Calculated properties

α-cristobalite SiO2(101) with single silanols (one OH per surface Si) at 4.9 per nm², reaction O-SiMe3* + AlCl3 → O-AlCl2* + SiMe3Cl (inhibitor's displacement; following O-H* + SiMe3(NMe2) → O-SiMe3* + HNMe2; the grafted Si is bonded to one O of the surface), 1.63 nm² surface cell by HSE06-D3(BJ)//r2SCAN+rVV10 (remark: not checked against measurements) -> adsorption energy before reaction (negative if bound) -1.72 eV, reaction energy for the lowest-energy site found, between separated reactants and separated products -0.90 eV
bare, unpassivated amorphous InGaZnO4, O atom (bonded to Ru, and to Zn of the surface) of intact adsorbed RuO4, adsorbate coverage of 0.86 per nm² by HSE06 ΔSCF on r2SCAN+rVV10 geometries (remark: its lab check passed, but had no case like this; one small patch, and a learned potential made the glass; less sure, as electrons probably drifted into a level that the hole pulls down) -> O 1s BE (vs. E_vac of the adsorbate-free surface, one-point calibration to experiment) 537.11 eV, O 1s relative binding energy (substrate line set to zero) 1.06 eV
the reaction SiHCl2* → SiHCl* + Cl* on Ni/Si-terminated NiSi(111) by rev-vdW-DF2 (remark: not checked against measurements) -> reaction energy at infinite separation of the adsorbed species -0.56 eV
orthorhombic LaNiSi2 (space group Cmcm, No. 63), r2SCAN-optimized geometry with lattice parameters c < a < b by LAK + Boltzmann transport with a constant relaxation time (remark: the same calculation in r2SCAN missed its lab check on Hall coefficients for a constant mean free path; so anisotropic that a polycrystal's value can lie far from the mean) -> low-field Hall coefficient R0 for H ∥ a at T = 295 K 3.01 ×10⁻¹⁰ m³/C, low-field ordinary Hall constant at 295 K for a field applied along the b direction (positive if hole-like) 0.479 ×10⁻¹⁰ m³/C, 295 K low-field ordinary Hall coefficient (B along c, electrons negative, holes positive) 3.23 ×10⁻¹⁰ m³/C, orientation-averaged normal Hall coefficient at 295 K (low field, negative for n-type conduction) 2.24 ×10⁻¹⁰ m³/C
TiAl (space group P4/mmm), free-standing 0.63 nm diameter [001] nanowire, indices of the four-atom cell, 8 atoms per repeat, as Al4Ti4 by r2SCAN (remark: magnetic here, unlike the bulk, perhaps spuriously) -> N(EF) 0.385 states/(eV atom)
gaseous Zr(MeCp)2(OMe), name: methoxobis(methylcyclopentadienyl)zirconium by B2GP-PLYP-D3(BJ)//ωB97X-D3(BJ) (remark: not checked against measurements; more diffuse functions might bind the anion more) -> adiabatic electron affinity (AEA) 0.17 eV, vertical electron detachment energy of the anion 0.26 eV
wurtzite ZnO with Sr on 16.7% of the cation sites, stress-free, one quasi-random Zn40Sr8O48 cell, single domain by r2SCAN+rVV10 -> clamped-ion contribution to the piezoelectric constant e33 -0.60 C m⁻², e33, ionic part 1.96 C m⁻², clamped-ion elastic stiffness constant c33 263 GPa
(100) silicon with a 2×1 dimer reconstruction and every dimer atom singly H-terminated, etch step (*Si)2(*SiH)SiH + HCl(g) → (*Si)2SiHCl + *SiH2 (HCl breaking the Si-Si dimer bond; biaxially strained by +2%), 1.23 nm² surface cell by HSE06-D3(BJ)//r2SCAN+rVV10 (remark: not checked against measurements) -> reactant adsorption energy (negative if bound) -0.16 eV, E_rxn (product minus isolated reactants) -0.97 eV
N impurity at the hcp Ru (10-11)[1-210] symmetric tilt GB, interstitial, 2.53 solute atoms/nm² by PBEsol + Landauer transport (remark: the same calculation in r2SCAN missed its lab check on pure metals' clean boundaries) -> additional specific resistance due to the solute 0.179 fΩ m², resistance–area product (RA) 0.463 fΩ m², 1 − T̄ (T̄ = mean electron transmission probability) 42.8 %, Landauer G/A 0.9244 ×10¹⁵ S/m²
corundum (Al2O3), substitutional Ru on the Al site (RuAl) by r2SCAN with HSE06 band edges -> zero-phonon line (ZPL) for hole capture at q = -1 4.54 eV, lattice relaxation energy for hole capture by the -1 charge state 1.16 eV, average vibrational quantum for hole capture by a center of charge -1 87 meV, S (Huang–Rhys, lower bound) for h⁺ capture at q = -1 13.3, classical NMP hole-capture barrier (initial charge state -1) 2.45 eV, emission FWHM at 300 K for hole capture in charge state -1 0.78 eV
surface-hydroxylated bixbyite-structured In2O3(111) bearing 3.4 bridge-bonded OH per nm², C atom (in C2H5S; bonded to 2 H, C and S) of the adsorbed product of the step OH* + EtSH → SEt* + H2O, adsorbate coverage of 0.56 per nm² by r2SCAN ΔSCF on r2SCAN+rVV10 geometries (remark: its lab check passed, but had no case like this; the product may have lower forms) -> C 1s BE (vs. E_vac of the adsorbate-free surface, one-point calibration to experiment) 289.63 eV
reaction Pt(CH3)(Cp)* → Pt(Cp)* + CH3* on Si-terminated PtSi(011) (axes b < a < c) by harmonic transition-state theory on rev-vdW-DF2 (remark: this method missed its lab check on barriers; the surface itself rearranges; the saddle is mainly another motion than the bond's breaking) -> base-10 logarithm of the forward reaction rate constant in s⁻¹ at 200 °C 9.6, base-10 logarithm of the forward reaction rate constant in s⁻¹ at 300 °C 10.2, base-10 logarithm of the forward reaction rate constant in s⁻¹ at 400 °C 10.6